Calculated properties

[ωB97X-D3(BJ)] precursor complex for the gas-phase SnCl₂ + SiHCl → Sn(SiHCl₂)Cl insertion, singlet state: length of the Sn–Cl bond that is cleaved in the reaction = 2.57 Å, Mayer bond index of the Sn-Cl bond that the reaction cleaves = 0.51, Sn-Si bond distance (bond that forms during the reaction) = 3.10 Å, Sn-Si Mayer bond order (bond formed by the reaction) = 0.26, Si-Cl bond distance (bond that forms during the reaction) = 2.29 Å, Si-Cl Mayer bond order (bond formed by the reaction) = 0.72
[transition-state theory on ωB97M-V//r2SCAN+rVV10] fluorinated α-Al2O3(0001), with 15.3 F per nm², ligand transfer F* + SiBr4 → Br* + SiFBr3, which hands Br to a top Al atom (originally bonded to 3 O and 3 F), 1.37 nm² cell (remark: r2SCAN+rVV10 missed its lab check on barriers; a higher saddle may lie on the way; a surface atom is also pulled from its site): log10(rate/s⁻¹) per free site, from the gas at 1 Torr and 150 °C = -32.6, log10(rate/s⁻¹) per free site, from the gas at 1 Torr and 250 °C = -26.1, log10(rate/s⁻¹) per free site, from the gas at 1 Torr and 350 °C = -21.7, log10 k (k in s⁻¹) at 150 °C, starting from the adsorbed state = -24.7, log10 k (k in s⁻¹) at 250 °C, starting from the adsorbed state = -17.5, log10 k (k in s⁻¹) at 350 °C, starting from the adsorbed state = -12.6
[binary-encounter-Bethe (BEB) theory on G0W0 levels//ωB97X-D3(BJ)] gaseous Ru(CO)3(PMe3), name: tricarbonyl(trimethylphosphine)ruthenium (remark: not checked against measurements): maximum total electron-impact ionization cross section = 29.5 Å², electron impact energy at maximum σ_ion = 77 eV
[r2SCAN on HSE06 geometries] rutile titanium(IV) oxide, Re_Ti center, charge 0, spin 3/2, about D2h symmetry, nucleus: Ti with 6 O at 1.92 to 2.00 Å, 2.99 Å from the atom with the most spin, mean of 2 alike (remark: not checked against measurements; the sign means little, as η is near 1): C_Q(⁴⁷Ti) = -14.7 MHz
[LDA] antipolar orthorhombic (Pbca) Hf0.5Zr0.5O2 with Sc on 3.12% of the cation sites and H on 1.56% of the anion sites, stress-free, one quasi-random Zr16Hf15ScO63H cell (remark: not checked against measurements): min(a_pc, b_pc, c_pc) = 4.966 Å, second-longest pseudocubic lattice parameter = 5.018 Å, longest pseudocubic lattice parameter = 5.189 Å
[r2SCAN] cadmium(II) telluride, Ge_Cd center, charge +2, atom: Ge with 4 Te at 2.66 Å, part of the defect: QTAIM atomic charge of Ge in the ground state = 0.50 e
[DD-PBE0] N on O's site in amorphous In-Ga-Zn oxide (In:Ga:Zn = 2:3:1), at an O site originally bonded to Ga at 1.98 Å, In at 2.14 Å, In at 2.20 Å, In at 2.28 Å (remark: a learned potential made the glass; not checked against measurements, and a related check on crystals missed; a single hole may be bound too weakly; one site in one model): effective correlation energy U = -1.89 eV
[HSE06] elemental silicon, In_Si–S_Si pair, charge 0, spin 1/2, about C3v symmetry, nucleus: S with 3 Si at 2.38 to 2.39 Å and 1 In at 2.69 Å, part of the defect, 2.38 Å from the atom with the most spin (remark: probably depends on the cell's size; the isotropic part lacks core polarization): ³³S principal hyperfine coupling constant of smallest magnitude = 246 MHz, ³³S A-tensor eigenvalue with the middle absolute value = 246 MHz, ³³S HFC tensor principal component (largest in magnitude) = 254 MHz
[r2SCAN+rVV10] hydrogen-terminated germanium (100)-(2×1) with one hydrogen atom at each end of every dimer, band of the C-C stretch of CH3 bonded to C (mixed with the rock of CH3 bonded to C; the higher in wavenumber of 2 such; one mode per cell) at the reacting site after the step Ge-H* + Hf(NEtMe)4 → Ge-Hf(NEtMe)3* + HNEtMe, cell covering 1.3 square nanometres (remark: the product may have lower forms): harmonic wavenumber = 1073 cm-1
[transition-state theory on HSE06-D3(BJ)//r2SCAN+rVV10] α-cristobalite SiO2(101) with 4.9 single silanols per nm², reaction O-SiH2I* + N2O → O-SiHI(OH)* + N2 (oxidant's insertion; following O-H* + SiH2I2 → O-SiH2I* + HI; the grafted Si is bonded to one O of the surface), 1.63 nm² cell (remark: not checked against measurements): log10 k for the surface reaction of the adsorbed reactant (k in s⁻¹, 300 °C) = -4.8, log10 k for the surface reaction of the adsorbed reactant (k in s⁻¹, 400 °C) = -2.2
[r2SCAN] orthorhombic titanium monosilicide [Pnma], Auᵢ diffusion, lattice constants b < c < a (remark: not checked against measurements): migration energy along [010] = 2.07 eV, migration barrier in all three dimensions = 2.47 eV, highest saddle-point energy along the Au diffusion path relative to bulk Au = 6.46 eV, true interstitial energy above the ground-state configuration on a host lattice site = 0.45 eV, migration barrier for purely interstitial diffusion, without occupying a host lattice site = 1.62 eV
[PBEsol ΔSCF on HSE06 geometries] a-Al₂O₃/a-InGaZn₄O₇ stack, O atom (bonded to 1 Ga at 1.84 Å, 2 Zn at 1.95 to 2.05 Å and 1 In at 2.21 Å; 3.0 Å from the defect's centre; 4.1 Å into the amorphous InGaZn4O7 from the interface) at C on O's site with added H (charge 0; spin moment 1 μB; 1.4 Å into the amorphous InGaZn4O7 from the interface) in a stack (remark: atoms' shifts narrowly missed their lab check; one small model of the interface; includes a wider rearrangement of the stack; atoms move off their sites): O 1s ΔBE (initial-state part, ref. mean BE inside a-InGaZn₄O₇ without the defect) = 0.21 eV, core-hole screening part of the oxygen 1s XPS peak shift from the mean position inside the defect-free amorphous InGaZn₄O₇ layer = 0.21 eV
[HSE06] HfO2 [Pca21], Mg on Hf's site next to a vacancy of O, charge +1, spin 1/2, on the O site with 3 Hf at a mean 2.10 Å, about C1 symmetry, nucleus: Hf with 7 O at 2.04 to 2.24 Å, 2.24 Å from the atom with the most spin (remark: this charge is never the stable one; the electron may be partly the host's own): Voronoi atomic spin population ρ = -0.011 electrons, atomic p spin population ρ_p (PAW sphere) = -0.001 electrons, d-orbital spin population in the atom's PAW sphere = -0.011 electrons
[DD-RSH-CAM] monoclinic YAl₃N₄ [Cm], Br_N center, ordered-alloy cell, site 2a, Al coordination number 4, mean interatomic distance to these Al atoms 2.02 Å (remark: a lower state may be missing; a less sure level; may be too shallow; not converged with the cell's size): (0/+1) level relative to the valence band maximum = 3.92 eV, (0/+1) level's depth below the conduction band minimum = 0.34 eV
[PBEsol molecular dynamics] reconstructed bare β-Si₃N₄(0001), one impact of a neutral 5 eV H atom, at normal incidence, lateral offsets 1.78 Å from N (0.8 Å down from the top) and 0.46 Å from Si (1.9 Å down from the top), surface at 0 K (remark: not checked against measurements; one trajectory, not a mean): kinetic energy of the scattered H = 4.55 eV, fraction of incident energy retained by the reflected H = 90.9 %
[HSE06] interstitial carbon close to the interface of SiO₂ with the (11̄00) face of 4H-SiC, defect bonded to 1 O and 1 Si at q = +2 and to 1 O and 2 Si at q = -2, located in amorphous SiO₂ 5.7 Å from interface 1 (remark: one site in one model; a metastable level; includes a wider rearrangement of the stack; its depth differs with its charge; this method missed its lab check): Fermi level above the 4H-SiC VBM at which charge states +2 and +1 have equal formation energy = 0.45 eV, ε(+2/+1) relative to the conduction band minimum of 4H-SiC, measured downward = 2.69 eV, ε(+2/+1) − E_VBM, a-SiO₂ = 2.75 eV, CTL (+2/+1) depth below the a-SiO₂ CBM = 4.73 eV
[r2SCAN] an O vacancy with added N near the interface of amorphous ZrO2 on amorphous Al2O3, 0.1 Å into the amorphous Al2O3 from interface 1 (remark: one site in one model; includes a wider rearrangement of the stack; the same calculation in HSE06 missed its lab check): ε(+1/-1) − E_VBM, a-ZrO₂ = 1.65 eV
[r2SCAN ΔSCF] amorphous HfO2 between TaN(001) electrodes with 4.8 more O per nm², Ta atom (bonded to 1 O at 2.08 Å, 5 N at 2.23 to 2.39 Å and 1 Ta at 2.75 Å; 2.9 Å from the defect's centre; in the electrode's outer plane) at H on O's site (1.9 Å into the amorphous HfO2 from the electrode's outer plane) in a stack (remark: atoms' shifts narrowly missed their lab check; one small model of the interface; the stack has a lower, rebuilt form; includes a wider rearrangement of the stack; atoms move off their sites): Ta 4f core-level shift relative to the free TaF₅ molecule (solid BE from E_F, molecular BE from E_vac) = -11.97 eV, Ta 4f XPS chemical shift from the mean line of the electrode interior in the defect-free stack = -0.11 eV
[rev-vdW-DF2] bare Ti(0001) substrate, ordered monolayer of the phosphonic acid C10H6F17O3P (R-PO(OH)2 → RPO3H* + ½ H2, R = 1H,1H,2H,2H-perfluorodecyl), 3.37 molecules per square nanometre, with 1 in the computational cell (remark: this kind of calculation missed its lab check; r2SCAN+rVV10's magnetism here may be an artefact; such changes were mostly too negative; a packing with broken molecules is lower, so the layer may not last; without spin, though the layer may be magnetic): work-function modification Δϕ due to the coating = -1.10 eV
[PBEsol] Si diffusion along the coincidence interface of Rh(111) with Ta-terminated WC-type TaN(0001), matched at 16:13 surface cells, rotated by 13.9°, TaN strained by 1.5% and 1.5% (remark: the same calculation in r2SCAN missed its lab check; an idealized interface): energy of Si in the substitutional position above its ground-state configuration there = 0.00 eV
[r2SCAN] antipolar orthorhombic Pbca ZrO₂ with 1.56% uncompensated O vacancies on the O sites, epitaxially constrained to the polar phase's 0% biaxially strained (111) plane, in its own most stable orientation, Zr₃₂O₆₃ cell (remark: not checked against measurements): min(a_pc, b_pc, c_pc) = 5.056 Å, second-longest pseudocubic lattice parameter = 5.090 Å, longest pseudocubic lattice parameter = 5.275 Å
[ωB97M-V/SMD//B3LYP-D4] the aqueous cleavage of the Si-H bond of Si(GeH3)2F-H (a cluster model of SiGe) by OH⁻, 3 further explicit waters, etchant at 1 mol/L, associative path (remark: this method missed its lab check): log_10 of the second-order transition-state theory rate constant per bond in M⁻¹ s⁻¹ (25 °C, dilute limit) = 6.4
[r2SCAN] gallium zinc oxide (amorphous, 1 Ga per 2 Zn), Zn atom (bonded to 3 O at 1.85 to 1.92 Å), pristine, quenched model 5 (remark: such values missed their lab check; a learned potential made the glass): ⁶⁷Zn quadrupole coupling C_Q (eQV_zz/h) = 57.1 MHz, η (EFG) = 0.29
[r2SCAN ΔSCF on r2SCAN+rVV10 geometries] adsorbate-free W(110), C atom (in C4H9S; bonded to 2 H and 2 C; one of 2 alike) of reacted BuSH (split into C4H9S (on W) and H (on W)), 0.88 nm⁻² coverage (remark: not checked against measurements; other products may be lower): core-level C 1s binding-energy shift (relative to C bonded to 2 H and 2 C in gaseous BuSH, the higher in binding energy of 2 such, after adding the adsorbate-free surface's work function) = -0.95 eV, initial-state part of the C 1s shift (relative to C bonded to 2 H and 2 C in gaseous BuSH, the higher in binding energy of 2 such, after adding the adsorbate-free surface's work function) = 1.19 eV, final-state (screening) part of the C 1s shift (relative to C bonded to 2 H and 2 C in gaseous BuSH, the higher in binding energy of 2 such, after adding the adsorbate-free surface's work function) = -2.14 eV
[rev-vdW-DF2] bare β-Ga₂O₃(010), ordered monolayer of the phosphonic acid C10H6F17O3P (R-PO(OH)2 → RPO3H* + H*, R = 1H,1H,2H,2H-perfluorodecyl, H* on a surface anion), 1.46 molecules per square nanometre, with 1 in the computational cell (remark: not checked against measurements; the uncoated surface has a lower, rebuilt form; protons moved, so the layer isn't quite the equation's product): grafting energy per molecule from the vapour onto the ungrafted surface (favourable when negative) = -4.86 eV, area-normalized reaction energy with respect to the uncoated substrate and the vapor (negative values favorable) = -7.1 eV/nm²
[harmonic transition-state theory on optB88-vdW//rev-vdW-DF2] O transfer from IrO(chd)* to the Ir(100) surface, forming Ir(chd)*, chd: 1,3-cyclohexadiene (remark: the same calculation in rev-vdW-DF2 missed its lab check on barriers): log10 k_fwd (s⁻¹) at 200 °C = 6.8, log10 k_fwd (s⁻¹) at 300 °C = 7.8, log10 k_fwd (s⁻¹) at 400 °C = 8.6, base-10 logarithm of the per-site reverse rate constant in s⁻¹ at 300 °C and unit coverages = 5.0
[r2SCAN] orthorhombic molybdenum hemicarbide [Pbcn], vacancy-mediated migration of Be, on the Mo site, paired with a V_Mo, axes a < c < b (remark: this method missed its lab check): E_a for diffusion at constant c_v = 2.13 eV
[HSE06 on r2SCAN geometries] I-doped In₂O₃ (Ia-3, 9.5×10²⁰ cm⁻³, 2.08% of O sites substituted), periodic charge-neutral doping, pristine r2SCAN lattice constants, SOC not included (remark: not checked against measurements): number of free electrons donated by each dopant atom = 1, computed undoped band-gap energy E_g0 = 2.587 eV
[PBEsol] strontium and molybdenum co-doped o-HfO₂ (Pbcn), dopant contents 3.12% Sr and 3.12% Mo of cation sites, relaxed lattice parameters and positions (zero stress), one Hf₃₀SrMoO₆₄ SQS, no configurational averaging (remark: not checked against measurements): min(a_pc, b_pc, c_pc) = 4.928 Å, second-longest pseudocubic lattice parameter = 5.196 Å, longest pseudocubic lattice parameter = 5.693 Å
[HSE06] Si₃N₄/Si(001) interface, N atom (bonded to 3 Si at 1.75 to 1.78 Å; 2.4 Å from the defect's centre; 1.7 Å into the amorphous Si3N4 from the interface) at an N vacancy (charge +1; 1.6 Å into the amorphous Si3N4 from the interface) in a stack (remark: one small model of the interface): q_N (IAO, ground state) = -1.08 e
[r2SCAN+rVV10//rev-vdW-DF2] Si₂Cl₆* → 2 SiCl₃* on Si-terminated CoSi₂(111) with 3.6 CO/nm² preadsorbed, 1.12 nm² of surface per periodic cell (remark: the same calculation in rev-vdW-DF2 missed its lab check on clean surfaces' barriers; only an estimate, as no saddle converged; the clean surface's value is doubtful): ΔE_TS relative to the clean surface (gas-phase reference for both) = -0.54 eV
[r2SCAN] gallium mononitride, P_N–Hᵢ pair, μ_tot(q = 0) = 1 μB, μ_tot(q = -1) = 0 μB, q = -1 in a metastable atomic configuration (remark: one charge is never the lowest (negative U); such energies were too low in their lab check): Franck-Condon photoionization energy for electron release from charge -1 = 1.43 eV, vertical photoluminescence energy for hole capture at charge -1 = 0.93 eV